| Formula | Symmetry | System | Functional | Remark | Result |
|---|---|---|---|---|---|
| Si-I | - | substitutional carbon impurity paired with an interstitial nitrogen atom, net spin 0 μB at charge +1 and 1 μB at charge 0 | DD-r2SCAN | other motions may carry the capture; the carrier changes its orbital on the way; such barriers missed their lab check, and real ones can be far lower | electron capture barrier from Marcus theory (initial charge state +1) 0.40 eV |
| HfZrO4 | Pc | W on Hf's site next to interstitial H, net spin 2 μB at charge +1 and 1 μB at charge 0, in a metastable form at charge +1 | hybrid DFT (HSE06) | a lower electronic state was found; one vibration describes it poorly; the host also self-traps holes; from an extrapolated curve; such barriers missed their lab check, and real ones can be far lower | nonradiative hole capture barrier in the Marcus approximation, charge state 0 before capture 0.10 eV |
| rutile SnO2 | #136 | calcium dopant on a tin site, net spin 3 μB at charge +1 and 2 μB at charge 0 | hybrid DFT (HSE06) | the spin is unsure; the carrier changes its orbital on the way; from an extrapolated curve; such barriers missed their lab check, and real ones can be far lower | electron capture barrier from Marcus theory (initial charge state +1) 0.49 eV; classical h⁺ capture barrier (CCD curve crossing, q_initial = 0) 0.14 eV; nonradiative hole capture barrier in the Marcus approximation, charge state 0 before capture 0.14 eV |
| zincblende Si0.5Ge0.5 | - | phosphorus dopant on a silicon site paired with a germanium monovacancy, an ordered alloy, net spin 0 μB at charge -1 and 1 μB at charge -2 | DD-r2SCAN | the same atoms are lower as another defect; other motions may carry the capture; such barriers missed their lab check, and real ones can be far lower | nonradiative hole capture barrier in the Marcus approximation, charge state -2 before capture 1.37 eV |
| zincblende GaAs | #216 | sulfur dopant on an arsenic site paired with an arsenic monovacancy, net spin 0 μB at charge +2 and 1 μB at charge +1 | hybrid DFT (HSE06) | one charge is never the lowest (negative U); the pair isn't bound at some charges; the carrier changes its orbital on the way; one vibration describes it poorly; such barriers missed their lab check, and real ones can be far lower | electron capture barrier from Marcus theory (initial charge state +2) 0.02 eV; classical h⁺ capture barrier (CCD curve crossing, q_initial = +1) 0.00 eV; nonradiative hole capture barrier in the Marcus approximation, charge state +1 before capture 0.00 eV |
| ZnTe | #216 | germanium dopant on a zinc site, net spin 0 μB at charge +2 and 1 μB at charge +1 | DFT (r2SCAN) | such barriers missed their lab check, and real ones can be far lower | electron capture barrier from Marcus theory (initial charge state +2) 1.58 eV; classical h⁺ capture barrier (CCD curve crossing, q_initial = +1) 0.00 eV; nonradiative hole capture barrier in the Marcus approximation, charge state +1 before capture 0.00 eV |
| A-type La2O3 | - | bismuth dopant on a lanthanum site, net spin 0 μB at charge 0 and 1 μB at charge -1, in a metastable form at charge 0 | hybrid DFT (HSE06) | one charge is never the lowest (negative U); the host also self-traps holes; from an extrapolated curve; such barriers missed their lab check, and real ones can be far lower | nonradiative hole capture barrier in the Marcus approximation, charge state -1 before capture 1.07 eV |
| β-Si3N4 | - | carbon dopant on a silicon site paired with a nitrogen monovacancy, on the N site with 3 Si neighbours at a mean 1.73 Å, net spin 1 μB at charge 0 and 0 μB at charge -1, in a metastable form at charge -1 | DD-r2SCAN | such barriers missed their lab check, and real ones can be far lower | nonradiative hole capture barrier in the Marcus approximation, charge state -1 before capture 1.91 eV |
| monoclinic HfO2 | #14 | carbon dopant on an oxygen site paired with an oxygen monovacancy, on the O site with 4 Hf neighbours at a mean 2.20 Å and the O site with 3 Hf neighbours at a mean 2.08 Å, net spin 1 μB at charge +1 and 0 μB at charge 0 | hybrid DFT (HSE06) | one charge is never the lowest (negative U); the host also self-traps holes; such barriers missed their lab check, and real ones can be far lower | nonradiative hole capture barrier in the Marcus approximation, charge state 0 before capture 0.39 eV |
| ZnGaInO4 | #10 | tungsten dopant on an indium site paired with a native oxygen interstitial, with its cations ordered, on the In site with 6 O neighbours at a mean 2.19 Å, net spin 0 μB at charge +1 and 1 μB at charge 0, in a metastable form at charge +1 | DFT (r2SCAN) | one charge would lose its carrier to a band; from an extrapolated curve; such barriers missed their lab check, and real ones can be far lower | electron capture barrier from Marcus theory (initial charge state +1) 0.29 eV; nonradiative hole capture barrier in the Marcus approximation, charge state 0 before capture 0.33 eV |
| wurtzite AlN | #186 | aluminum monovacancy paired with a nitrogen monovacancy, net spin 0 μB at charge 0 and 1 μB at charge -1 | hybrid DFT (HSE06) | a lower electronic state was found; other motions may carry the capture; such barriers missed their lab check, and real ones can be far lower | nonradiative hole capture barrier in the Marcus approximation, charge state -1 before capture 0.21 eV |
| C | #227 | substitutional boron impurity paired with a carbon vacancy, net spin 2 μB at charge -1 and 1 μB at charge -2 | HISS | the pair isn't bound at some charges; such barriers missed their lab check, and real ones can be far lower | electron capture barrier from Marcus theory (initial charge state -1) 1.22 eV |
| wurtzite GaN | #186 | gallium monovacancy paired with an interstitial fluorine atom, net spin 0 μB at charge -2 and 1 μB at charge -3 | DD-r2SCAN | a lower electronic state was found; one charge is never the lowest (negative U); one vibration describes it poorly; from an extrapolated curve; such barriers missed their lab check, and real ones can be far lower | electron capture barrier from Marcus theory (initial charge state -2) 0.49 eV |
| 4H-SiC | #186 | native carbon interstitial paired with an interstitial oxygen atom, net spin 1 μB at charge +1 and 0 μB at charge 0 | HISS | such barriers missed their lab check, and real ones can be far lower | nonradiative hole capture barrier in the Marcus approximation, charge state 0 before capture 0.72 eV |
| α-Al2O3 | #167 | interstitial molybdenum atom, net spin 2 μB at charge +2 and 1 μB at charge +1 | DD-r2SCAN | such barriers missed their lab check, and real ones can be far lower | electron capture barrier from Marcus theory (initial charge state +2) 1.50 eV |
| diamond-cubic Ge | - | substitutional gallium impurity paired with a substitutional sulfur impurity, net spin 0 μB at charge +1 and 1 μB at charge 0 | HISS | such barriers missed their lab check, and real ones can be far lower | electron capture barrier from Marcus theory (initial charge state +1) 0.22 eV |
| α-quartz SiO2 | P3221 | Ag on Si's site, net spin 1 μB at charge -2 and 0 μB at charge -3, in a metastable form at charge -2 | DD-r2SCAN | an unsure charge correction; one vibration describes it poorly; other motions may carry the capture; such barriers missed their lab check, and real ones can be far lower | electron capture barrier from Marcus theory (initial charge state -2) 0.20 eV |
| rutile TiO2 | P42/mnm | Pd on Ti's site, net spin 0 μB at charge 0 and 1 μB at charge -1 | hybrid DFT (HSE06) | depends on the cell's size; such barriers missed their lab check, and real ones can be far lower | electron capture barrier from Marcus theory (initial charge state 0) 0.09 eV |
| bixbyite In2O3 | Ia-3 | Ir on In's site, on the In site with 6 O neighbours at a mean 2.18 Å, net spin 2 μB at charge +2 and 1 μB at charge +1 | DFT (r2SCAN) | such barriers missed their lab check, and real ones can be far lower | electron capture barrier from Marcus theory (initial charge state +2) 0.05 eV |
| BN | #216 | nitrogen monovacancy, net spin 0 μB at charge +1 and 1 μB at charge 0 | DFT (r2SCAN) | the carrier changes its orbital on the way; such barriers missed their lab check, and real ones can be far lower | electron capture barrier from Marcus theory (initial charge state +1) 0.01 eV |
| baddeleyite (ZrO2) | - | yttrium dopant on a zirconium site, net spin 1 μB at charge 0 and 0 μB at charge -1 | HISS | the same atoms are lower as another defect; from an extrapolated curve; such barriers missed their lab check, and real ones can be far lower | electron capture barrier from Marcus theory (initial charge state 0) 2.38 eV |
| β-Ga2O3 | C2/m | Li on Ga's site next to interstitial H, on the Ga site with 4 O neighbours at a mean 1.84 Å, net spin 1 μB at charge 0 and 0 μB at charge -1 | HISS | the host also self-traps holes; such barriers missed their lab check, and real ones can be far lower | nonradiative hole capture barrier in the Marcus approximation, charge state -1 before capture 0.05 eV |
| zincblende AlAs | #216 | arsenic monovacancy, net spin 1 μB at charge +2 and 0 μB at charge +1 | DD-r2SCAN | one charge is never the lowest (negative U); other motions may carry the capture; such barriers missed their lab check, and real ones can be far lower | electron capture barrier from Marcus theory (initial charge state +2) 0.68 eV |
| MgO | #225 | cobalt dopant on a magnesium site, net spin 0 μB at charge +1 and 1 μB at charge 0, in a metastable form at charge 0 | DFT (r2SCAN) | the spin is unsure; a lower electronic state was found; a real capture probably passes through an excited state; such barriers missed their lab check, and real ones can be far lower | electron capture barrier from Marcus theory (initial charge state +1) 0.75 eV; classical h⁺ capture barrier (CCD curve crossing, q_initial = 0) 0.12 eV; nonradiative hole capture barrier in the Marcus approximation, charge state 0 before capture 0.08 eV |